First-principles data

With HSE, we obtain for an N dangling bond (backed by three Ga) with added F near the interface of Al2O3 on GaN(0001) (at a depth of 1.3 Å in GaN, measured from interface 2 between its N face (000$\bar{1}$) and Al$_{2}$O$_{3}$) (remark: one site in one model) a net spin magnetic moment in charge state 0 of 0.00 Bohr magnetons, a length of the shortest bond formed by the F atom, with N, charge state 0 of 1.438 Å and an intrinsic atomic orbital charge, F atom, q = 0 of -0.20 e.

With HSE, we obtain for a threefold-coordinated N with a dangling bond (bonded to three Ga) near SiO$_{2}$/GaN interfaces on polar GaN faces (at a depth of 1.1 Å in GaN, measured from interface 2 between its N face (000$\bar{1}$) and SiO$_{2}$) (remark: one site in one model) a net spin magnetic moment in charge state -1 of 0.00 Bohr magnetons, a length of the shortest bond formed by the N atom, with Ga, charge state -1 of 1.835 Å and an intrinsic atomic orbital charge, N atom, q = -1 of -0.92 e.

With HSE, we obtain for oxygen vacancy with 2 incorporated hydrogen atoms near the interface of amorphous Al$_{2}$O$_{3}$ on amorphous InGa$_{3}$Zn$_{2}$O$_{8}$ (at a depth of 0.3 Å in amorphous InGa$_{3}$Zn$_{2}$O$_{8}$ from interface 1) (remark: one site in one model) a net spin magnetic moment in charge state +2 of 0.00 Bohr magnetons.

Calculations on an O vacancy with added S near the interface of amorphous Al2O3 on amorphous InGaZnO4 (2.0 Å into the amorphous Al2O3 from interface 1) with HSE (remark: one site in one model) yield a net spin magnetic moment in charge state 0 of 0.00 Bohr magnetons, a length of the shortest bond formed by the S atom, with Al, charge state 0 of 2.193 Å and an intrinsic atomic orbital charge, S atom, q = 0 of -0.38 e.

Calculations on a Si DB backed by three C atoms near the 4H-SiC(11$\bar{2}$0)/SiO$_{2}$ interface (site 0.8 Å into 4H-SiC from slab interface 2) with HSE (remark: one site in one model) yield a net spin magnetic moment in charge state -1 of 0.00 Bohr magnetons, a length of the shortest bond formed by the Si atom, with C, charge state -1 of 1.931 Å and an intrinsic atomic orbital charge, Si atom, q = -1 of 0.31 e.

Calculations on N on Se's site in free-standing monolayer 2H-MoSe2 with HSE (remark: such sites, shapes and spins missed their lab check) yield a total spin moment, charge state +1 of 0.0 Bohr magnetons, a distance from N to the nearest Mo atom, charge state q = +1 of 1.96 Å, a Bader charge of the N atom in charge state +1 of -1.15 e, a total spin moment, charge state 0 of 1 Bohr magnetons, a distance from N to the nearest Mo atom, charge state q = 0 of 1.98 Å and a Bader charge of the N atom in charge state 0 of -1.15 e.

With HSE, we obtain for oxygen vacancy (V_O) in the vicinity of the HfO$_{2}$/Si(001) interface (in amorphous HfO$_{2}$, 2.7 Å from interface 1 (HfO$_{2}$ on the top Si(001) surface), site bonded to 3 Hf) (remark: one site in one model) a net spin magnetic moment in charge state 0 of 0.00 Bohr magnetons and a smallest Hf-Hf interatomic distance across the vacant site (charge state 0) of 3.28 Å.

Calculations on one Cl atom on free-standing pristine hexagonal bilayer SiO2 (at its deepest site) with rev-vdW-DF2 on r2SCAN+rVV10 geometries yield a M$_{tot}$ (spin) of 1 Bohr magnetons.

With HSE, we obtain for H interstitial near the amorphous SiO$_{2}$/amorphous InGaZnO$_{4}$ interface (4.1 Å inside a-SiO$_{2}$ from interface 2, coordinated by 1 O (q = +1) or 1 Si (q = -1)) (remark: one site in one model) a net spin magnetic moment in charge state -1 of 0.00 Bohr magnetons, a length of the shortest bond formed by the H atom, with Si, charge state -1 of 1.464 Å and an intrinsic atomic orbital charge, H atom, q = -1 of -0.19 e.

Calculations on N_S in free-standing monolayer Janus 2H-MoSSe with HSE (remark: such sites, shapes and spins missed their lab check) yield a total spin moment, charge state +1 of 0.0 Bohr magnetons, a distance from N to the nearest Mo atom, charge state q = +1 of 1.97 Å, a Bader charge of the N atom in charge state +1 of -1.13 e, a total spin moment, charge state 0 of 1 Bohr magnetons, a distance from N to the nearest Mo atom, charge state q = 0 of 1.99 Å and a Bader charge of the N atom in charge state 0 of -1.12 e.

With HSE, we obtain for (CH)_Te in free-standing monolayer 2H-MoTe$_{2}$ (remark: such sites, shapes and spins missed their lab check) a total spin moment, charge state +1 of 0.0 Bohr magnetons, a total spin moment, charge state 0 of 1 Bohr magnetons and a total spin moment, charge state -1 of 0.0 Bohr magnetons.

With HSE, we obtain for Ga_Mo defect in a free-standing 2H-MoS$_{2}$ monolayer (remark: the spin is unsure; such sites, shapes and spins missed their lab check) a total spin moment, charge state +1 of 2 Bohr magnetons, a total spin moment, charge state 0 of 3 Bohr magnetons and a total spin moment, charge state -1 of 2 Bohr magnetons.

Calculations on an O vacancy with added 2 H near the interface of amorphous Al2O3 on amorphous SiO2 (0.6 Å into the amorphous Al2O3 from interface 1) with HSE (remark: one site in one model) yield a net spin magnetic moment in charge state +2 of 0.00 Bohr magnetons.

Calculations on free-standing 1T-HfS$_{2}$ monolayer with Zr at the Hf site with HSE (remark: such sites, shapes and spins missed their lab check) yield a total spin moment, charge state +2 of 0.0 Bohr magnetons, a distance from Zr to the nearest S atom, charge state q = +2 of 2.47 Å, a Bader charge of the Zr atom in charge state +2 of 2.19 e, a total spin moment, charge state 0 of 0.0 Bohr magnetons, a distance from Zr to the nearest S atom, charge state q = 0 of 2.56 Å and a Bader charge of the Zr atom in charge state 0 of 2.24 e.

With HSE, we obtain for H interstitial near the amorphous Al$_{2}$O$_{3}$/amorphous InGaZn$_{4}$O$_{7}$ interface (4.5 Å inside a-Al$_{2}$O$_{3}$ from interface 1, coordinated by 1 O (q = +1) or 2 Al (q = -1)) (remark: one site in one model) a net spin magnetic moment in charge state +1 of 0.00 Bohr magnetons, a length of the shortest bond formed by the H atom, with O, charge state +1 of 0.976 Å and an intrinsic atomic orbital charge, H atom, q = +1 of 0.40 e.

Calculations on V_O + N near the interface of a-Al$_{2}$O$_{3}$ on bixbyite In$_{2}$O$_{3}$(001) (4.7 Å deep in bixbyite-phase In$_{2}$O$_{3}$, relative to interface 1) with HSE (remark: one site in one model) yield a net spin magnetic moment in charge state +2 of 1 Bohr magnetons, a length of the shortest bond formed by the N atom, with O, charge state +2 of 1.377 Å, an intrinsic atomic orbital charge, N atom, q = +2 of -0.36 e and a Hirshfeld spin population of the most spin-polarized atom, N, charge state +2 of 0.56 Bohr magnetons.